Calculated properties

At the HSE06 level, SnPt<sub>2</sub>Ca<sub>2</sub> in C2/c shows a calculated bandgap of 0.00 eV.
At the r2SCAN+rVV10 level, C8H4F4O in P21/c shows an avg. Bader charge (C) of 0.43 e, an avg. Bader charge (H) of 0.11 e, an avg. Bader charge (O) of -1.16 e and an avg. Bader charge (F) of -0.68 e.
At the r2SCAN level, La<sub>5</sub>Si<sub>3</sub>N in I4/mcm shows a saturation magnetisation μ_0M_s of 0.086 T and a spin polarization ratio at the Fermi level of 52 %.
At the r2SCAN level, AlNbZrC in P6<sub>3</sub>mc shows a CIE 1976 lightness of 73, an a* of 3, a colour coordinate b* of -4 and a C* of 5.